Formula  Symmetry  Case  Functional  Remark  Result
Ni6 Ti1 Zn1  P4/mmm  -  DFT-r2SCAN  -  plasma frequency 3.60 eV; rms Fermi velocity 2.78 ×10⁵ m/s; resistivity times mean free path 12.9 ×10⁻¹⁶ Ω m²; lowest plasma frequency 3.54 eV; highest plasma frequency 3.72 eV; resistivity times mean free path along best axis 11.8 ×10⁻¹⁶ Ω m²
Mn3 Pd4 Pt1  Cmmm  -  DFT-r2SCAN  -  elastic constant (C44) 84.4 GPa; elastic constant (C55) 91.4 GPa; elastic constant (C66) 103 GPa
Co1 Er1 Si1  Pnma  -  DFT-r2SCAN  metallic, and in good metals electrons carry most of the heat  bulk over shear modulus 1.60; longitudinal sound speed 4.78 km/s; transverse sound speed 2.79 km/s; mean sound speed 3.09 km/s; Debye temperature 364 K; minimum lattice thermal conductivity 0.90 W/(m K)
Se8 V3 W1  Cm  -  r2SCAN+rVV10  -  elastic constant (C44) 52.9 GPa; elastic constant (C55) 14.4 GPa; elastic constant (C66) 13.9 GPa; elastic constant (C15) 0.4 GPa; elastic constant (C25) -7.8 GPa; elastic constant (C35) -14.5 GPa
In1 Pd4 Pt7  P1̄  -  DFT-r2SCAN  -  states at the Fermi level 1.29 per eV per atom
Ag1 C1 Ir1 La2  P4/mmm  -  DFT-r2SCAN  -  nearest neighbours (Ir–C) 1.93 Å; nearest neighbours (La–C) 2.70 Å; nearest neighbours (La–Ag) 3.32 Å
Co1 Fe1 S8 Ti4  P1̄  -  DFT-r2SCAN  -  electrons per atom (filled shells, Co 3d) 7.7; band centre from the Fermi level (filled shells, Co 3d) -2.27 eV; electrons per atom (filled shells, Fe 3d) 6.5; band centre from the Fermi level (filled shells, Fe 3d) -3.01 eV; electrons per atom (filled shells, Ti 3d) 2.8; band centre from the Fermi level (filled shells, Ti 3d) -3.33 eV
In2GaNpCl6  R3  237Np Mössbauer spectrum  DFT-r2SCAN  -  isomer shift against NpAl2 (Np) 29 mm/s
Cu1 In1 Pt1 Ti1  F4̄3m  -  DFT-r2SCAN  -  unscreened plasma energy of free electrons 2.42 eV; lowest plasmon 13.55 eV; interband onset 0.80 eV; sunlight absorbed by an opaque piece 48 %; daylight through a 10 nm film 30 %; mean interband ε2 from 800 to 2500 nm 26
Al(OH)₂I·2H₂O  C2/c  -  r2SCAN+rVV10  -  electron effective mass 0.40 electron masses
Ba2 Ge2 Ir1 Ru1  P4̄m2  -  r2SCAN+rVV10  -  states at the Fermi level per eV per atom of its element (Ba 5d) 0.85; states at the Fermi level per eV per atom of its element (Ru 4d) 0.48; states at the Fermi level per eV per atom of its element (Ir 5d) 0.26; states at the Fermi level per eV per atom of its element (Ge 4s) 0.016; states at the Fermi level per eV per atom of its element (Ge 4p) 0.21
As1 O5 Pu1 Tl1  C2/c  -  DFT-r2SCAN  -  effective density of valence states at 300 K 8.6e+20 per cm³; distance to the next valence band of its spin 0.20 eV; distance to the valence top of the other spin 1.03 eV
Au2 Ca1 In1  Fm3̄m  -  DFT-r2SCAN  -  formation energy -0.64 eV per atom
Fe1 Ru1 Ti1 V1  P4mm  -  DFT-r2SCAN  -  wavelength (dip in reflectance) 720 nm; reflectance (dip in reflectance) 55 %
RbTlNpTe3  P21/m  -  r2SCAN+rVV10  -  states at Fermi level with spin-orbit coupling 0.44 per eV per atom
π-gadolinium orthoborate  C2/c  -  DFT-HSE06  -  theoretical least direct gap 7.01 eV
Co2 Ir1 Ni6  C2/m  -  DFT-r2SCAN  -  bulk modulus 228 GPa
olivine-type NaYGeO₄  -  -  r2SCAN shifted to the HSE06 gap  -  refractive index at 589 nm (along a) 1.75; refractive index at 589 nm (along b) 1.73; refractive index at 589 nm (along c) 1.74
Co2 In4 Sn1 Zr4  P2/m  -  DFT-r2SCAN  -  shear modulus 62.3 GPa; Young's modulus 155 GPa; Poisson ratio 0.24; density 7.88 g/cm³; hydrostatic bulk modulus 101 GPa; universal anisotropy index 0.13
Pd2 Se3 Zr1  P2₁/m  -  r2SCAN+rVV10  -  mean Bader charge (Pd) -0.08 e; mean Bader charge (Zr) 1.86 e; mean Bader charge (Se) -0.56 e
Al3 Cu1 Si2 Zr3  P6̄2m  -  DFT-r2SCAN  -  theoretical band gap 0.00 eV
Sr4Bi3F17  P1  -  DFT-r2SCAN  -  theoretical least direct gap with spin-orbit coupling 4.62 eV
La1 Mg1 Sn6  P4/mmm  -  DFT-r2SCAN  -  mean Bader charge (La) 1.38 e; mean Bader charge (Mg) 1.51 e; mean Bader charge (Sn) -0.48 e
Eu3 N8 O6 P6  P3̄  -  DFT-r2SCAN  -  electron effective mass 0.91 electron masses